Relaxed structures from a DFT study of one Si atom on free-standing monolayer 1H-WSe2 with two Se vacancies, one in each face and as close as they can be

They can include metastable forms, forms that only their symmetry keeps from distorting, and reference structures, such as a clean host or a free molecule. Many lattices were held, and may come from another functional. Learned potentials proposed many of the starting structures, and made any amorphous part.

A sheet (52 Se, 1 Si and 27 W atoms), relaxed in r2SCAN+rVV10:
80
Lattice="14.869 8.5846 0 -14.869 8.5846 0 0 0 17" pbc="T T F"
Se -4.948 2.865 6.637
Se 4.946 2.865 6.637
Se -9.924 5.746 6.645
Se -6.6 5.731 6.638
Se -3.28 5.693 6.65
Se 3.278 5.695 6.65
Se 6.597 5.731 6.637
Se 9.92 5.744 6.644
Se -8.257 8.592 6.634
Se -4.937 8.591 6.645
Se 4.934 8.592 6.645
Se 8.253 8.592 6.633
Se 11.616 8.603 6.649
Se -6.6 11.457 6.638
Se -3.286 11.483 6.643
Se 3.283 11.486 6.644
Se 6.597 11.458 6.638
Se -1.591 2.74 6.672
Se 1.591 2.742 6.673
Se -0.001 5.674 6.666
Se -11.618 8.603 6.651
Se -1.642 8.586 6.65
Se 1.64 8.587 6.651
Se -0.001 11.497 6.651
Se -1.588 14.452 6.679
Se 1.585 14.455 6.68
W 0 3.75 8.332
W -6.609 3.821 8.298
W -3.283 3.772 8.303
W 3.282 3.773 8.303
W 6.607 3.821 8.298
W -11.567 6.729 8.319
W -8.256 6.689 8.3
W -4.939 6.671 8.301
W -1.643 6.665 8.312
W 1.641 6.665 8.312
W 4.937 6.672 8.301
W 8.253 6.688 8.299
W 11.564 6.727 8.317
W -13.31 9.369 8.34
W 13.309 9.366 8.338
W -9.916 9.545 8.295
W -6.602 9.547 8.298
W 6.599 9.547 8.297
W 9.913 9.543 8.293
W -3.288 9.561 8.305
W -0.002 9.564 8.308
W 3.285 9.563 8.305
W -4.952 12.42 8.303
W 4.949 12.421 8.304
W -1.646 12.476 8.297
W 1.642 12.478 8.298
W -0.004 15.658 8.336
Se -1.634 2.743 9.976
Se 1.634 2.746 9.977
Se -4.954 2.862 9.956
Se 4.952 2.863 9.957
Se -9.911 5.742 9.969
Se -6.601 5.728 9.96
Se -3.291 5.693 9.964
Se -0.001 5.691 9.975
Se 3.289 5.695 9.964
Se 6.599 5.729 9.96
Se 9.908 5.741 9.967
Se -11.579 8.609 9.991
Se -8.257 8.596 9.961
Se -4.942 8.591 9.958
Se -1.646 8.593 9.967
Se 1.643 8.594 9.967
Se 4.94 8.592 9.957
Se 8.255 8.596 9.96
Se 11.576 8.607 9.989
Se -6.605 11.455 9.96
Se -3.286 11.486 9.962
Se -0.002 11.504 9.954
Se 3.282 11.488 9.962
Se 6.602 11.455 9.96
Se -1.605 14.441 9.952
Se 1.6 14.444 9.953
Si 0 0.041 10.367

A sheet (52 Se, 1 Si and 27 W atoms), relaxed in r2SCAN+rVV10:
80
Lattice="14.869 8.5846 0 -14.869 8.5846 0 0 0 17" pbc="T T F"
Se -1.626 2.831 6.827
Se 1.625 2.832 6.827
Se -4.95 2.857 6.82
Se 4.947 2.857 6.819
Se -9.946 5.742 6.838
Se -6.619 5.724 6.799
Se -3.303 5.72 6.8
Se -0.001 5.686 6.838
Se 3.301 5.721 6.8
Se 6.616 5.724 6.799
Se 9.944 5.741 6.838
Se -11.606 8.577 6.829
Se -8.266 8.584 6.799
Se -4.958 8.585 6.8
Se -1.65 8.577 6.799
Se 1.647 8.577 6.799
Se 4.955 8.585 6.8
Se 8.263 8.584 6.8
Se 11.604 8.576 6.829
Se -3.304 11.449 6.8
Se 3.302 11.45 6.8
Se -6.605 11.453 6.799
Se -0.001 11.455 6.82
Se 6.602 11.453 6.799
Se -1.641 14.345 6.828
Se 1.637 14.345 6.829
W -6.618 3.82 8.465
W -3.292 3.828 8.474
W -0.001 3.768 8.51
W 3.29 3.828 8.473
W 6.615 3.82 8.464
W -8.258 6.686 8.47
W -4.961 6.673 8.46
W -1.663 6.677 8.47
W 1.661 6.677 8.47
W 4.958 6.672 8.46
W 8.255 6.686 8.47
W 11.605 6.699 8.51
W -9.91 9.52 8.473
W -6.613 9.542 8.46
W -3.3 9.538 8.46
W -0.001 9.528 8.464
W 3.298 9.538 8.461
W 6.61 9.543 8.461
W 9.907 9.52 8.474
W -4.952 12.391 8.47
W -1.672 12.405 8.474
W 1.669 12.405 8.474
W 4.949 12.392 8.47
W 3.262 15.284 8.51
W -1.745 1.008 8.558
W 1.744 1.01 8.558
W -0.002 15.152 8.559
Si 0 -0.002 9.754
Se -4.965 2.865 10.12
Se 4.962 2.865 10.12
Se -9.913 5.723 10.13
Se -6.611 5.724 10.129
Se -3.315 5.734 10.135
Se -0.001 5.724 10.129
Se 3.312 5.734 10.135
Se 6.608 5.723 10.129
Se 9.911 5.722 10.13
Se -8.249 8.587 10.136
Se -4.958 8.585 10.117
Se -1.654 8.584 10.129
Se 1.651 8.584 10.129
Se 4.955 8.584 10.117
Se 8.246 8.587 10.136
Se -6.609 11.446 10.129
Se -3.31 11.432 10.136
Se -0.001 11.438 10.12
Se 3.307 11.433 10.136
Se 6.606 11.446 10.129
Se -1.681 2.881 10.201
Se 1.68 2.881 10.2
Se -11.536 8.6 10.2
Se 11.534 8.599 10.199
Se -1.656 14.272 10.201
Se 1.653 14.273 10.201
